Calculated properties

Calculations on CoTe [P6$_{3}$/mmc] with PBEsol yield a lowest optical-branch frequency at the BZ center (negative for an imaginary mode) of 104.4 cm^-1. With r2SCAN, we obtain for TaW5Nb2 [I4/mmm] (on the lattice of TaW5Mo2) a basal-plane ρ$_{e}$-ph at 300 K of 3.598 μΩ·cm, a 300 K lattice-scattering resistivity along c of 3.627 μΩ·cm, a dimensionless electron–phonon coupling λ$_{el}$-ph of 0.199 and an electron mean free path at 300 K of 23.89 nm. Calculations on GaAlBP$_{3}$ [C222$_{1}$] (constrained to the GaAlBAs$_{3}$ lattice) with HSE06 yield a calculated minimum direct energy gap of 2.195 eV. Calculations on Sc4S [R-3m] with r2SCAN yield a lowest optical-branch frequency at the BZ center (negative for an imaginary mode) of 82.82 cm^-1. With PBEsol, we obtain for Mg$_{2}$Be$_{4}$S$_{3}$Se$_{3}$ [P3m1] a lowest optical-branch frequency at the BZ center (negative for an imaginary mode) of 33.21 cm^-1. Calculations on Hf$_{3}$Bi [Pm$\bar{3}$n] with WC yield a lowest optical-branch frequency at the BZ center (negative for an imaginary mode) of 49.22 cm^-1. With PET-OMAD-S+D3(BJ) (machine-learned potential), we obtain for Rb$_{3}$K$_{2}$AgBiSb [R3m] a formation energy from the elements of -0.38 eV/atom. Calculations on Ga$_{6}$P$_{4}$AsSb [P3m1] with GFN1-xTB (tight binding) yield a lowest optical-branch frequency at the BZ center (negative for an imaginary mode) of 12.16 cm^-1.